Simulation summary

Compound & Case & Method & Remark & Result \\
\hline
bare Cu(111) & reaction HfCp(NMe2)3 → C11H22HfN3* + H* (by C-H scission; HfCp(NMe2)3 = (cyclopentadienyl)tris(dimethylamido)hafnium) at a full inhibitor layer of methanesulfonic acid (bound by MeSO3H → CH3SO3* + ½ H2; 5.4 per nm²), less one molecule per cell,, 1.48 nm² cell, gas at 10 Pa & transition-state theory on optB88-vdW//r2SCAN+rVV10 & not checked against measurements; an unconfirmed saddle; assumes that the H is carried off; the inhibitors move aside, over an unknown barrier; the reference layer relaxed to a lower form; with estimated vibrations & log10 of the net rate per site in s⁻¹, ignoring competing reactions (150 °C) 2.5; log10 of the net rate per site in s⁻¹, ignoring competing reactions (250 °C) 1.5; log10 of the net rate per site in s⁻¹, ignoring competing reactions (350 °C) 0.9 \\
clean W(110) surface & reaction Hf(NMe2)4 → C8H23HfN4* + H* (by C-H scission; Hf(NMe2)4 = tetrakis(dimethylamido)hafnium) at a full inhibitor layer of 1,3-diisopropylimidazol-2-ylidene (bound by IiPr → C9H15N2* + ½ H2; 1.3 per nm²), cell footprint 1.48 nm², gas pressure set to 10 Pa & transition-state theory on optB88-vdW//r2SCAN+rVV10 & not checked against measurements; assumes that the H is carried off; with estimated vibrations & log10 of the net rate per site in s⁻¹, ignoring competing reactions (150 °C) 0.7; log10 of the net rate per site in s⁻¹, ignoring competing reactions (250 °C) -0.7; log10 of the net rate per site in s⁻¹, ignoring competing reactions (350 °C) -1.6 \\
a-Al2O3 (7.2 OH/nm²) & reaction Mo(CO)6 → Mo(CO)5* + CO at a full inhibitor layer of isopropanol (bound by iPrOH + OH* → C3H7O* + H2O; 3.6 per nm²), less one molecule per cell,, cell footprint 1.11 nm², gas pressure set to 10 Pa & transition-state theory on r2SCAN+rVV10 & not checked against measurements; one patch of a glass that a learned potential made; the slab has a lower form; with estimated vibrations & log10 of the net rate per site in s⁻¹, ignoring competing reactions (150 °C) -12.2; log10 of the net rate per site in s⁻¹, ignoring competing reactions (250 °C) -9.9; log10 of the net rate per site in s⁻¹, ignoring competing reactions (350 °C) -8.3 \\
clean RuO2(110) & reaction H2 → H* + H*, cell footprint 1.18 nm², gas pressure set to 10 Pa & transition-state theory on r2SCAN+rVV10 & this method missed its lab check on barriers; r2SCAN+rVV10's magnetism here may be an artefact; the product can fall back, so it assumes a further step that takes 1 s & log10 of the net rate per site in s⁻¹, ignoring competing reactions (150 °C) 0.8; log10 of the net rate per site in s⁻¹, ignoring competing reactions (250 °C) -1.3; log10 of the net rate per site in s⁻¹, ignoring competing reactions (350 °C) -2.8; log10 of the net rate per site in s⁻¹, ignoring competing reactions (450 °C) -3.8 \\
amorphous Si3N4 bearing 4.3 fluorine atoms and 4.3 NH groups per square nanometer & reaction MoCl5 → MoCl4* + Cl* (opening one of the surface's Si-N bonds), cell footprint 1.16 nm², gas pressure set to 10 Pa & transition-state theory on HSE06-D3(BJ)//r2SCAN+rVV10 & r2SCAN+rVV10 missed its lab check on sticking probabilities; its edge-sharing tetrahedra may be unusually reactive; one patch of a glass that a learned potential made; the product can fall back, so it assumes a further step that takes 1 s; the slab has a lower form; with estimated vibrations & log10 of the net rate per site in s⁻¹, ignoring competing reactions (150 °C) -0.6; log10 of the net rate per site in s⁻¹, ignoring competing reactions (250 °C) -3.1; log10 of the net rate per site in s⁻¹, ignoring competing reactions (350 °C) -4.8; log10 of the net rate per site in s⁻¹, ignoring competing reactions (450 °C) -6.0 \\
a-SiO2 (4.1 OH/nm²) & reaction Ru(PhEt)(Et-chd) → Ru(PhEt)* + Et-chd (Ru(PhEt)(Et-chd) = (1-ethyl-1,4-cyclohexadiene)(ethylbenzene)ruthenium) at a full inhibitor layer of acetic acid (bound by AcOH + OH* → C2H3O2* + H2O; 3.4 per nm²), less one molecule per cell,, cell footprint 1.45 nm², gas pressure set to 10 Pa & transition-state theory on optB88-vdW//r2SCAN+rVV10 & not checked against measurements; crowded by its periodic images; from a constrained structure, not a true saddle; one patch of a glass that a learned potential made; the constraint may raise the top; the separated products may be too high; the slab has a lower form; the true top may be higher; with estimated vibrations & log10 of the net rate per site in s⁻¹, ignoring competing reactions (150 °C) -18.5; log10 of the net rate per site in s⁻¹, ignoring competing reactions (250 °C) -15.4; log10 of the net rate per site in s⁻¹, ignoring competing reactions (350 °C) -13.2 \\
amorphous HfO2 with 6.7 OH per nm² & reaction [C4H10O3P]* + Ru(tmm)(CO)3 → [C4H10O3P]Ru(tmm)(CO)2* + CO (Ru(tmm)(CO)3 = tricarbonyl(trimethylenemethane)ruthenium) at a full inhibitor layer of butylphosphonic acid (bound by BuPO3H2 + OH* → PC4H10O3* + H2O; 3.3 per nm²), less one molecule per cell,, 1.19 nm² cell, gas at 10 Pa & transition-state theory on ωB97M-V//r2SCAN+rVV10 & not checked against measurements; an unconfirmed saddle; one patch of a glass that a learned potential made; the separated products may be too high; with estimated vibrations & log10 of the net rate per site in s⁻¹, ignoring competing reactions (150 °C) -11.1; log10 of the net rate per site in s⁻¹, ignoring competing reactions (250 °C) -9.0; log10 of the net rate per site in s⁻¹, ignoring competing reactions (350 °C) -7.6 \\
model native oxide of W: a-WO3, 4.1 OH nm⁻² & reaction O-H* + MoO2Cl2 → O-MoO2Cl* + HCl at a full inhibitor layer of acetic acid (bound by AcOH + OH* → C2H3O2* + H2O; 3.4 per nm²), cell footprint 1.46 nm², gas pressure set to 10 Pa & transition-state theory on optB88-vdW//r2SCAN+rVV10 & not checked against measurements; an unconfirmed saddle; one patch of a glass that a learned potential made; with estimated vibrations & log10 of the net rate per site in s⁻¹, ignoring competing reactions (250 °C) -6.0; log10 of the net rate per site in s⁻¹, ignoring competing reactions (400 °C) -4.8; log10 of the net rate per site in s⁻¹, ignoring competing reactions (550 °C) -4.1 \\
bare TiN(100) & reaction Ru(dmbd)(CO)3 → Ru(CO)3* + dmbd* (Ru(dmbd)(CO)3 = tricarbonyl(2,3-dimethylbutadiene)ruthenium) at a full inhibitor layer of acetic acid (bound by AcOH → C2H3O2* + ½ H2; 5.6 per nm²), 1.78 nm² cell, gas at 10 Pa & transition-state theory on optB88-vdW//r2SCAN+rVV10 & not checked against measurements; from a constrained structure, not a true saddle; its electronic state is in doubt; the final products' energy is unknown; with estimated vibrations & log10 of the net rate per site in s⁻¹, ignoring competing reactions (150 °C) -46.8; log10 of the net rate per site in s⁻¹, ignoring competing reactions (250 °C) -38.5; log10 of the net rate per site in s⁻¹, ignoring competing reactions (350 °C) -32.9 \\
silicon (100) surface, 2×1 dimer reconstruction, with one hydrogen atom on each dimer atom & reaction Si-H* + SiH4 → Si-SiH3* + H2, cell footprint 1.18 nm², gas pressure set to 10 Pa & transition-state theory on rev-vdW-DF2//r2SCAN+rVV10 & this method missed its lab check on sticking probabilities; with estimated vibrations & log10 of the net rate per site in s⁻¹, ignoring competing reactions (150 °C) -24.5; log10 of the net rate per site in s⁻¹, ignoring competing reactions (250 °C) -19.4; log10 of the net rate per site in s⁻¹, ignoring competing reactions (350 °C) -15.9; log10 of the net rate per site in s⁻¹, ignoring competing reactions (450 °C) -13.4 \\
AlN(0001) fully covered by NH2 and NH3 in a 3:1 ratio, one per top Al site & reaction N-H* + Hf(OtBu)4 → N-Hf(OtBu)3* + tBuOH (Hf(OtBu)4 = tetrakis(tert-butoxo)hafnium), cell footprint 1.00 nm², gas pressure set to 10 Pa & transition-state theory on rev-vdW-DF2//r2SCAN+rVV10 & this method missed its lab check on sticking probabilities; crowded by its periodic images; the polar slab has an unscreened field & log10 of the net rate per site in s⁻¹, ignoring competing reactions (150 °C) -11.7; log10 of the net rate per site in s⁻¹, ignoring competing reactions (250 °C) -10.8; log10 of the net rate per site in s⁻¹, ignoring competing reactions (350 °C) -10.3; log10 of the net rate per site in s⁻¹, ignoring competing reactions (450 °C) -9.9 \\
a-Ta2O5 (4.7 OH/nm²) & reaction O-H* + Hf(NMe2)4 → O-Hf(NMe2)3* + HNMe2 (Hf(NMe2)4 = tetrakis(dimethylamido)hafnium) at a full inhibitor layer of ethanol (bound by EtOH + OH* → C2H5O* + H2O; 4.7 per nm²), less one molecule per cell,, cell footprint 1.27 nm², gas pressure set to 10 Pa & transition-state theory on rev-vdW-DF2//r2SCAN+rVV10 & not checked against measurements; an upper limit; one patch of a glass that a learned potential made; the slab has a lower form; with estimated vibrations & log10 of the net rate per site in s⁻¹, ignoring competing reactions (150 °C) 4.1; log10 of the net rate per site in s⁻¹, ignoring competing reactions (250 °C) 4.1; log10 of the net rate per site in s⁻¹, ignoring competing reactions (350 °C) 4.0 \\
clean Ru(0001) surface & reaction CoCp2 → Co(C5H5)* + C5H5* (CoCp2 = bis(cyclopentadienyl)cobalt), cell footprint 1.01 nm², gas pressure set to 10 Pa & transition-state theory on r2SCAN+rVV10 & this method missed its lab check on sticking probabilities; a higher saddle may lie on the way; an unconfirmed saddle; crowded by its periodic images; with estimated vibrations & log10 of the net rate per site in s⁻¹, ignoring competing reactions (150 °C) 4.3; log10 of the net rate per site in s⁻¹, ignoring competing reactions (250 °C) 4.2; log10 of the net rate per site in s⁻¹, ignoring competing reactions (350 °C) 4.2; log10 of the net rate per site in s⁻¹, ignoring competing reactions (450 °C) 4.2 \\